{"compound": "Ta", "space_group": "P42/mnm", "system": "S_i migration, H2S/H2 atmosphere with 1 bar of each gas, along the fastest direction [001], extrapolated from the dilute regime assuming no compound forms", "method": "r2SCAN + harmonic transition-state theory", "remark": "not checked against measurements; beyond the dilute limit, so only a formal value", "log₁₀[Φ/(atoms m⁻¹ s⁻¹)] at 100 °C": 10.8, "log₁₀[Φ/(atoms m⁻¹ s⁻¹)] at 400 °C": 14.5, "log₁₀[Φ/(atoms m⁻¹ s⁻¹)] at 800 °C": 16.3}